We ran DFT-r2SCAN on ZrIn (space group R-3m, rhombohedral) (nonmagnetic calculation) and found that its volume is 22.2 Å³/atom.

We ran DFT-r2SCAN on K2Ni(CO3)2 (space group C2/m, monoclinic) and found that its net magnetic moment is 0.18 μB/atom.

We ran DFT-PBE on Sc3Al6Si2 (space group C2/m, monoclinic) and found that its formation energy is -0.47 eV/atom.

We ran r2SCAN with independent particles and G0W0's gap, where absorption reaches 1 per μm on Ga5Al(BO3)6 (space group P-1, triclinic) (gap: G0W0, wavelength: 265, thickness: 500) and found that its photon energy at which absorption reaches 1 per μm is 7.62 eV.

We ran r2SCAN+U on Ti2I3Cl3 (space group Cm) and found that its density is 3.60 g/cm³ and its energy above competing phases is 30 meV/atom.

When Li5V3O8 (space group C2, monoclinic) is calculated with DFT-r2SCAN, the formation energy is -2.52 eV/atom.

When Sr5Ti2O9 (space group I4/mmm, tetragonal) is calculated with DFT-r2SCAN, the net magnetic moment is 0.00 μB/atom.

We ran r2SCAN+U on RbCrF4 (space group P4/mmm, tetragonal) and found that its net magnetic moment is 0.00 μB/atom.